Calculated properties

## O segregated at the fcc Rh Σ5 (310)[001] symmetric tilt GB, solute coverage 1.09 atoms/nm²
DFT (r2SCAN) results
remark: this method missed its lab check
strongest-binding-site segregation energy, relative to the most stable site in bulk Rh (negative if bound): -1.35 eV